Compound, Symmetry, Method, Result
Cd5 O1 S4, "I-4m2, no. 119", GW (G₀W₀@r2SCAN), theoretical least direct gap 2.01 eV; theoretical band gap with spin-orbit coupling 2.00 eV; theoretical least direct gap with spin-orbit coupling 2.00 eV
Al1 Sc1 Y2, "P4mm, no. 99", r2SCAN, states at the Fermi level per eV per atom of its element (Y 4d) 0.80; states at the Fermi level per eV per atom of its element (Sc 3d) 0.66; states at the Fermi level per eV per atom of its element (Al 3p) 0.28
bilayer with BiTeBr on top of WSeS, -, HSE06 with a spin-orbit shift, theoretical lower sheet's gap 1.904 eV; theoretical upper sheet's gap 1.226 eV
bilayer with HgI2 on top of In2Se3-tet, -, r2SCAN+rVV10, interface dipole 0.004 eV